DFT results

| compound | symmetry | system | method | remark | result | lab value |
|---|---|---|---|---|---|---|
| BiCdCl6K | P312, no. 149 | - | r2SCAN | without LO-TO splitting | highest optical phonon frequency at Γ 249 cm⁻¹ | - |
| zinc metasilicate ilmenite | - | at 5 GPa | r2SCAN | without LO-TO splitting | highest optical phonon frequency at Γ 812 cm⁻¹ | - |
| Ag2BePbSeTe3 | P1, no. 1 | - | PBEsol | - | electronic density of states near the Fermi level (within about 0.2 eV) 0.175 states/eV per atom | - |
| δ-AuSn | P63/mmc, no. 194 | -0.5% uniaxial strain along [11-20] | r2SCAN | doubtful: the k-mesh, or the interpolation on it, may be too coarse | cell length c 5.598 Å; mass per unit volume 11.40 g/cm3; shortest Au nearest-neighbour distance 2.799 Å; d_max from Au to its first coordination shell 2.879 Å; mean transverse strain ε_trans 0.227 % | unstrained AuSn (NiAs type, P63/mmc): a = 4.32, c = 5.53 Å, density 11.6 g/cm³ |
| Sr2SeI2 | P-3m1 | - | HSE06+D3 | - | calculated band gap E_g 3.86 eV | - |
| Hf2O8PbSn | C2, no. 5 | - | r2SCAN | - | average distance from Sn to its 6 nearest neighbors 2.110 Å; average distance from Pb to its 6 nearest neighbors 2.209 Å | - |
| AgInSn2 | P4/mmm, no. 123 | - | HSE06 | - | electronic density of states near the Fermi level (within about 0.2 eV) 0.324 states/eV per atom; average band velocity magnitude at E_F 10.46 10⁵ m/s; Hill shear modulus 11.04 GPa; E_VRH 30.82 GPa; elastic stiffness c11 67.70 GPa; elastic stiffness c12 41.90 GPa | - |
| ordered Cd0.875Hg0.125S | P3m1, no. 156 | - | Stillinger-Weber (force field) | - | elastic stiffness c44 36.06 GPa; Poisson's ratio (Hill) 0.239; polycrystalline P-wave velocity 4.688 km/s; polycrystalline transverse sound velocity 2.745 km/s; Debye temperature from elastic constants 310.4 K | - |
| TiAs | P63/mmc | at 2.5 GPa | LAK | - | V/N 17.4 Å³ per atom | - |
| FrGaO2 | I-42d | -2.4% biaxial strain in the (001) plane | r²SCAN+D3(BJ)-ATM | - | strain energy E_s 6.044 meV per atom; ⟨σ_∥⟩ (tension positive) -2.152 GPa | - |
| ZrTiTe4 | C2/m | - | rVV10 | - | shortest Zr nearest-neighbour distance 2.912 Å; d_max from Zr to its first coordination shell 2.912 Å | - |
| ordered Mg0.5Hg0.5Se | P-4m2, no. 115 | +2.4% biaxial strain in the (001) plane | PBEsol | - | strain energy E_s 3.803 meV per atom; ⟨σ_∥⟩ (tension positive) 0.919 GPa | - |